First-principles data

At the r²SCAN on HSE06 geometries level, a H–Li defect pair (H<sub>i</sub>–Li<sub>Al</sub>) in 2H-AlN (charge +1, spin 1, about Cs symmetry, nucleus: N with 3 Al at 1.85 to 1.86 Å and 1 Li at 1.90 Å, 3.37 Å from the atom with the most spin) (remark: the ground state is unsure; in a test radical the isotropic part was over 25% off the all-electron value) shows an isotropic ¹⁴N hfcc of 3.30 MHz and an axial part b of the ¹⁴N hyperfine interaction (A∥ = a<sub>iso</sub> + 2b) of 1.82 MHz.
At the rev-vdW-DF2 level, the band of the umbrella of CH3 bonded to Si (3 modes per cell) at the reacting site before the step O-SiMe3* + SiH(NMe2)3 → O-SiH(NMe2)2* + SiMe3(NMe2) (earlier: SiMe3(NMe2) binds at O-H and loses NMe2 as HNMe2) on (101) surface of α-cristobalite SiO<sub>2</sub> with 4.9 Q³ silanols/nm² (1.6 nm² per periodic cell) (remark: such values missed their lab check in r2SCAN+rVV10) shows an intensity-weighted average harmonic wavenumber of 1243 cm⁻¹.
At the collision theory for hard spheres 5 Å across level, the gas-phase reaction of Sc(N(CH<sub>3</sub>)<sub>2</sub>)3 with HCOOH to form Sc(N(CH<sub>3</sub>)<sub>2</sub>)2(HCOO) and HN(CH<sub>3</sub>)<sub>2</sub> (remark: not checked against measurements; no saddle was found, and the real rate may be far lower) shows an upper bound on log10 k<sub>HPL</sub> at 100 °C (k in cm³/molecule/s) of -9.4, an upper bound on log10 k<sub>HPL</sub> at 200 °C (k in cm³/molecule/s) of -9.4, an upper bound on log10 k<sub>HPL</sub> at 300 °C (k in cm³/molecule/s) of -9.3 and an upper bound on log10 k<sub>HPL</sub> at 400 °C (k in cm³/molecule/s) of -9.3.
According to ωB97M-V/SMD//B3LYP-D4, the Si(NH<sub>2</sub>)<sub>3</sub>-NH<sub>2</sub> + HF reaction in water (Si–N bond breaking, silicon nitride cluster model) (no extra explicit H2O, [etchant] = 1 M, associative mechanism) (remark: this method missed its lab check) has a ΔE<sub>el</sub>(separated reactants → reactant complex) of -52.5 kJ/mol, a TS1 electronic energy relative to infinitely separated reactants (Si-F bond forming, H transferring) of -32.7 kJ/mol, an electronic energy of INT (adduct) relative to infinitely separated reactants of -116.5 kJ/mol, an electronic energy of TS2 (Si-N bond cleavage) relative to the separated reactants of -90.8 kJ/mol and an electronic energy of the exit-channel complex relative to the separated-reactant asymptote of -104.1 kJ/mol.
At the DFT (r2SCAN) level, an As dangling bond (backed by two Ga and one Al) with added NH2 near the interface of Al2O3 on As-terminated GaAs(001) (1.0 Å into GaAs from its As-terminated (001) underside, which forms interface 2 with Al<sub>2</sub>O<sub>3</sub>) (remark: one site in one model; the site was built around H, so may be tight; a lower structure may be missing; the passivant also bonds to other atoms; not checked against measurements) shows an energy released on binding a free NH<sub>2</sub> radical, E<sub>F</sub> at the VBM of GaAs of 2.15 eV, an energy to remove the bound NH<sub>2</sub> as a free radical, with E<sub>F</sub> at mid-gap of GaAs of 2.57 eV and a binding energy (bound if positive) w.r.t. the free NH<sub>2</sub> radical, n-type limit with E<sub>F</sub> at the CBM of GaAs of 2.87 eV.
At the PW6B95-D3(BJ)//ωB97X-D3(BJ) level, the product complex (PC) for the silylation SnCl<sub>2</sub>(g) + Si<sub>2</sub>Cl<sub>6</sub>(g) → Sn(SiCl<sub>3</sub>)Cl(g) + SiCl<sub>4</sub>(g) (in the singlet electronic state) (remark: not checked against measurements) shows an enthalpy at 298 K with respect to the infinitely separated reactants of 3.0 kJ/mol.
At the r²SCAN on PBEsol geometries level, the F interstitial at a ⟨100⟩ edge dislocation in cubic Ta [Im-3m, cubic] (Burgers vector b = ⟨100⟩, ξ = ⟨011⟩, glide on (011), linear defect density of 1 per 9.3 Å) (remark: this method missed its lab check) shows a defect–dislocation binding energy, positive for attraction of 1.66 eV.
According to DFT (PBEsol), the band of the skeletal bend at CH bonded to two C and three Mo (the 2nd highest in wavenumber of 5 such; 2 modes per cell) at the reacting site after the step Pt(MeCp)Me3 → Pt(MeCp)Me2* + Me* on Mo(110) (clean) (1.1 nm² per periodic cell) (remark: not checked against measurements; other bonds also changed, which the equation doesn't show; the product may have lower forms) has an infrared intensity per cell for polarization perpendicular to the surface of 2.0 km/mol.
At the TASK level, an O vacancy near the interface of amorphous ZrO2 on amorphous SiO2 (1.4 Å into the amorphous SiO2 from interface 2, at a site bonded to 2 Si + 1 Zr) (remark: one site in one model; the same calculation in HSE06 missed its lab check) shows a (+2/0) charge transition level above the a-ZrO<sub>2</sub> VBM of 3.12 eV.
According to r²SCAN+rVV10, a bilayer van der Waals heterostructure of CdCl<sub>2</sub> on GaSe in the antiparallel AbbA BaC configuration (atomic planes listed from the bottom, A/B/C for anions, layers strained to share one in-plane unit cell) (remark: not checked against measurements) has a valence band edge E<sub>v</sub> relative to the upper vacuum level (at fractional position 0.21 along the line from Γ to K) of -5.980 eV, a layer 1 character of the valence-band maximum (bottom layer = 1) of 97 %, a layer 2 character of the valence-band maximum (bottom layer = 1) of 3 %, a conduction band minimum at Γ relative to the top vacuum level of -3.765 eV, a CBM weight on layer 1 from the bottom of 55 % and a CBM weight on layer 2 from the bottom of 45 %.
At the RPBE-D3//r²SCAN+rVV10 level, MeOH adsorbed on GaN(0001), with H on three in four of the top Ga atoms (intact molecule, surface coverage 0.95 nm^-2) (remark: not checked against measurements; the slab has an unscreened polarization field) shows a ΔE<sub>ads</sub> (negative means binding) of -1.20 eV.
At the r²SCAN molecular dynamics level, one impact of a neutral 75 eV Ar atom on Si(100)-(2×1) with F-saturated dimers (1 F on each dimer Si) (impinging normally, impact parameters 1.31 Å (Si, 2.5 Å below the top) and 0.63 Å (Si, 3.9 Å below the top), slab 0 K, depth below the host's uppermost atom, negative if above) (remark: one trajectory, not a mean) shows a distance from the impinging particle to its closest neighbor after 0.7 fs of simulation time of 3.23 angstrom, a distance from the impinging particle to its closest neighbor after 4.1 fs of simulation time of 2.77 angstrom, a distance from the impinging particle to its closest neighbor after 7.5 fs of simulation time of 2.39 angstrom, a distance from the impinging particle to its closest neighbor after 11 fs of simulation time of 2.16 angstrom, a distance from the impinging particle to its closest neighbor after 14.4 fs of simulation time of 2.14 angstrom and a distance from the impinging particle to its closest neighbor after 17.9 fs of simulation time of 2.33 angstrom.
According to DD-r²SCAN, interstitial Si in beta-SiC (total magnetization (μB): 0 for q = +4, 1 for q = +3) (remark: such values missed their lab check) has a photon energy of vertical emission on electron capture at charge +4, if radiative of 0.81 eV, a vertical photoionisation energy for electron release from charge state +3 of 1.12 eV, a vertical photoluminescence energy for hole capture at charge +3 of 1.48 eV and a vertical optical transition energy for hole ionization at q = +4 of 1.79 eV.
At the hybrid DFT (HSE06) level, Mg at the Al position in α-Al<sub>2</sub>O<sub>3</sub> (total magnetization (μB): 1 for q = 0, 0 for q = -1) (remark: such energies were too low in their lab check) shows a photon energy of vertical emission on electron capture at charge 0, if radiative of 5.91 eV and a vertical optical transition energy for hole ionization at q = 0 of 2.20 eV.
According to harmonic transition-state theory on rev-vdW-DF2, the reaction SiH3Cl* → SiH2Cl* + H* on Si-terminated IrSi(011) (axes b < a < c) precovered with 2.5 CH2CHCH2 per nm² (slab cell with a surface area of 1.57 nm²) (remark: this method missed its lab check on clean surfaces' barriers; the layer rearranges into a higher form than its reference, and a lower one may exist; DFT didn't follow the whole path) has a 200 °C forward rate constant, log10(k/s⁻¹) of 7.7, a 300 °C forward rate constant, log10(k/s⁻¹) of 8.3, a 400 °C forward rate constant, log10(k/s⁻¹) of 8.7, a log₁₀(k_−1/s⁻¹), reverse step, per site with θ = 1 for each reacting adsorbate, T = 300 °C of -8.7 and a log10 γ (reaction probability per gas-phase collision with the surface, no blocking by the layer, 300 °C) of -4.5.
At the RPBE//rev-vdW-DF2 level, the reaction CoCp(CO)2(g) + 1/6 (CH3)2NNH2(g) → Co(s) + CpH(g) + 1/3 HCN(g) + 2 CO(g) (remark: this method missed its lab check, putting depositions too far uphill) shows a ΔE<sub>rxn</sub> (electronic) of 1.90 eV, a Gibbs free energy change at 200 °C for gaseous reactants and products each at 1 bar of 0.18 eV, a Gibbs free energy change at 300 °C for gaseous reactants and products each at 1 bar of -0.15 eV and a Gibbs free energy change at 400 °C for gaseous reactants and products each at 1 bar of -0.46 eV.